| Formula | Space group | Functional | Result |
|---|---|---|---|
| AgV$_{3}$O$_{8}$ | P2$_{1}$/m | r2SCAN | electron mass (along b) 0.99 m_e; electron mass (at 7° from the normal to the ab plane) 13 m_e |
| ordered Hf$_{0.5}$Zr$_{0.5}$Nb$_{2}$ | F$\bar{4}$3m | r2SCAN | interband ε2 (0.5 eV) 87; interband ε2 (0.75 eV) 44; interband ε2 (1 eV) 36; interband ε2 (1.25 eV) 32; interband ε2 (1.5 eV) 28; interband ε2 (2 eV) 35 |
| BaLaAuSe$_{3}$ | Cmcm | r2SCAN+rVV10 | electron effective mass 0.89 electron masses |
| Na$_{2}$MnZr$_{2}$S$_{6}$ | C2/m | r2SCAN | volume 22 Å³ per atom |